{"formula": "Sn₃Ge₈Si₃", "sg": "P1", "case": "Pb substitutional on Si (PbSi) (next to 4 Ge), sublattice concentration 1/6", "xc": "PBEsol", "substitution energy [eV]": 0.6}
{"formula": "antifluorite Rb₂O", "sg": "Fm3̄m", "case": "(110)-oriented surface, 4.7 Å thick film", "xc": "LDA", "theoretical smallest direct gap [eV]": 1.308}
{"formula": "Ba5V5O14", "sg": "P-3m1", "case": "Br substituting for O (2-fold site), 1 in 14", "xc": "optB88-vdW", "remark": "doubtful", "density of states within about 0.4 eV of the Fermi level [states/eV per atom]": 0.579, "spin polarisation near the Fermi level [%]": -3.58, "net spin moment of the cell [μB]": 0.783, "largest spin moment on one atom [μB]": 1.401}
{"formula": "Zr₂WMo₃", "sg": "R3̄m", "case": "Nb substitutional on W (NbW), sublattice concentration 1/4", "xc": "r2SCAN", "substitution energy [eV]": 0.1}